harmonic transition-state theory on optB88-vdW//rev-vdW-DF2 run on the reaction chd* → cyclo[CH2CHCHCHCHCH]* + H* on Rh(111) precovered with 1.9 acac per nm², 1.57 nm² cell, acac: acetylacetonate, chd: 1,3-cyclohexadiene (remark: the same calculation in rev-vdW-DF2 missed its lab check on clean surfaces' barriers; any barrier to entering the layer is left out; may be too fast, as any rise to the separated fragments isn't counted) finished: log₁₀ of the reaction probability per gas-surface collision at 300 °C, without blocking by the layer = 0.0
HSE06 on r2SCAN geometries run on amorphous Ga-Zn oxide (Ga:Zn = 2:1), Ga atom (with a share of the trapped electrons; neighbours O at 1.86, 1.88 and 2.03 Å; nearest metal Ga at 2.55 Å; 1.73 Å from the defect) at an O vacancy holding one H (charge -1; as H on metal; the missing O was bonded to 3 Ga; nearest metals Ga at 1.6 Å, Ga at 1.7 Å, Ga at 2.2 Å, Zn at 3.3 Å and Ga at 3.5 Å) (remark: such values missed their lab check; a learned potential made the glass; metals trap two of the electrons) finished: ⁷¹Ga quadrupole coupling C_Q (eQV_zz/h) = 24.2 MHz, quadrupole asymmetry parameter η = 0.50
optB88-vdW//rev-vdW-DF2 run on elementary step Ir(CH2CHCH2)(CO)2* + * → Ir(CO)2* + CH2CHCH2* on Ir(100) (remark: this method puts whole depositions too far uphill) finished: reaction energy relative to isolated adsorbed species, without coadsorbate interactions = -0.36 eV
ωB97X-D3(BJ) run on intermediate of the gas-phase ligand exchange Sc(MeCp)3 + AlCl3 → Sc(MeCp)2Cl + Al(MeCp)Cl2, in the singlet state, with the new bonds and those yet to be cleaved finished: ΔS(298 K, 1 bar) relative to separated reactants = -194.1 J/(mol K), overall charge on the first reactant's atoms by Hirshfeld (stockholder) partitioning = 0.20 e
HSE06 run on rutile (titanium(IV) oxide), Co dopant on a Ti site, charge 0, spin 1/2, about C1 symmetry, nucleus: O with 1 Co at 1.89 Å and 2 Ti at 1.92 to 1.98 Å, 1.89 Å from the atom with the most spin, mean of 3 alike (remark: a lower, rearranged state exists) finished: ¹⁷O hyperfine coupling (Axx + Ayy + Azz)/3 = -1.08 MHz, axial component of the ¹⁷O hyperfine tensor, (A∥ − A_iso)/2 = 7.40 MHz, e²qQ/h for ¹⁷O = -5.73 MHz, η = 0.46, Voronoi spin population of the atom = -0.021 electrons, integrated p spin density inside the atomic PAW sphere = -0.019 electrons
RPBE on r2SCAN geometries run on Mg_Zr in a-Ru50Zr50, unweighted average over sites (remark: not checked against measurements; a learned potential made the glass; only 1 site gave a value; sites were chosen for an easy hop of the host's atom) finished: binding energy with an adjacent zirconium vacancy, positive when binding is favorable = 0.01 eV, Em into a neighbouring V_Zr = 0.21 eV
TASK run on In at the P site near the interface of pseudomorphic In0.5Ga0.5As on an InP(001) substrate, d = 2.1 Å from interface 1 into InP, NN: 4 In (remark: one site in one model; the same calculation in HSE06 missed its lab check) finished: (+1/0) charge transition level above the VBM of In0.5Ga0.5As = 0.05 eV, (0/-1) charge transition level above the VBM of In0.5Ga0.5As = 0.40 eV
TASK on r2SCAN geometries run on GaAlAs2 (P-4m2) with Zn on 12.5% of the Al sites (1.4×10²¹ cm⁻³), ordered alloy, periodic array of neutral dopants, at the undoped r2SCAN lattice, no spin-orbit coupling (remark: not checked against measurements) finished: position of the Γ conduction-band minimum relative to Ec before doping = 0.159 eV, Δ(EΓ − Ec) of the Γ conduction valley on doping = -0.015 eV, energy of the conduction valley at 0.94 of the way from Γ to M relative to the band edge in the undoped host = 0.352 eV, doping-induced change in the energy of the conduction valley at 0.94 of the way along Γ→M relative to the CBM = 0.040 eV
PBEsol run on GaN(10-10) with 1 ML NH2 atop surface Ga and 1 ML H atop surface N (one per site), band of the rock of NH2 bonded to Ga (one mode per cell) at the reacting site after the step N-H* + SiMe3(NMe2) → N-SiMe3* + HNMe2, 1.0 nm² supercell (remark: another conformer than in r2SCAN+rVV10; the product may have lower forms) finished: harmonic frequency = 867 1/cm
PBEsol run on RuSi (ruthenium monosilicide) in Pm-3m, fully relaxed (001)[100] shear deformation (remark: the same calculation in r2SCAN missed its lab check; in r2SCAN an instability sets in before the peak) finished: ideal shear strength (ISS) taken as the first peak in true stress = 26.0 GPa
RPBE on r2SCAN geometries run on fluorinated m-HfO2(-111) (18.3 F/nm²), recoil ejection of HfF5 from the surface, collective kick of the HfF5 unit (shared ligands in) along the surface normal, outward, 3 Hf–O and 7 F–Hf bonds to the surface, Hf at −1.78 Å relative to the highest atom, 1.31 nm² cell, 0 K (remark: not checked against measurements) finished: E_removal (neutral HfF5 to infinite separation, unrelaxed) = 14.98 eV
r2SCAN on HSE06 geometries run on sapphire (aluminum(III) oxide), Ca-Y pair (Ca_Al–Y_Al), charge 0, spin 1/2, about C1 symmetry, nucleus: Al with 6 O at 1.81 to 1.98 Å, 1.96 Å from the atom with the most spin (remark: the isotropic part lacks core polarization) finished: ²⁷Al Fermi contact coupling A_iso = -14.5 MHz, axial part b of the aluminum-27 hyperfine interaction (A∥ = A_iso + 2b) = -0.47 MHz
r2SCAN+rVV10 run on polar orthorhombic (Pca21) ZrO2 with Ge on 6.25% of the cation sites and Sn on 6.25% of the cation sites, stress-free, one quasi-random Zr28Ge2Sn2O64 cell, single domain, axis 1 the long one and 3 along the polarization as counted from fluorite (remark: not checked against measurements) finished: second-order elastic constant C44 = 77 GPa, second-order elastic constant C55 = 40 GPa, second-order elastic constant C66 = 93 GPa
r2SCAN run on antipolar orthorhombic (Pbca) HfO2 with Ce on 12.5% of the cation sites, clamped to the polar phase's (111) plane at 0% biaxial strain, in its own lowest orientation, one quasi-random Hf28Ce4O64 cell (remark: not checked against measurements) finished: shortest axis of the pseudocubic unit cell = 5.079 angstrom, second-longest pseudocubic lattice parameter = 5.124 angstrom, longest pseudocubic lattice constant = 5.274 angstrom
r2SCAN run on m-zirconium(IV) oxide, Ge-Ta pair (Ge_Zr–Ta_Zr), q = +1 (remark: such values missed their lab check) finished: initial-state ΔEB(O 1s), defective minus perfect crystal, for a single atom 3.0 Å from the defect centre (lower signed value of 2 site types there) = 0.37 eV, initial-state chemical shift of the oxygen 1s binding energy, referenced to the perfect lattice, for the atom with the higher value of 2 distinct kinds lying 3.0 Å from the centre of the defect = 0.47 eV, initial-state O 1s core-level binding energy shift relative to the pristine crystal for an atom 3.1 Å from the defect center = 0.36 eV, initial-state O 1s core-level binding energy shift relative to the pristine crystal for an atom 3.2 Å from the defect center = 0.28 eV, initial-state ΔEB(O 1s), defective minus perfect crystal, for a single atom 3.8 Å from the defect centre (lower signed value of 2 site types there) = 0.11 eV, initial-state chemical shift of the oxygen 1s binding energy, referenced to the perfect lattice, for the atom with the higher value of 2 distinct kinds lying 3.8 Å from the centre of the defect = 0.41 eV
HSE06-D3(BJ)//r2SCAN+rVV10 run on clean InAs(111)B-2×2, reaction AsH2C(CH3)3(g) → AsHC(CH3)3* + H* (dissociative adsorption) at two atoms of one trimer (bare As and bare As), 1.92 nm² cell (remark: r2SCAN+rVV10 missed its lab check on barriers) finished: energy barrier measured from the adsorbed state = 1.99 eV, transition state energy with respect to the isolated reactants = 1.32 eV, activation energy of the reverse reaction = 1.97 eV, overall reaction barrier, maximum energy rise from any state to a subsequent state = 1.99 eV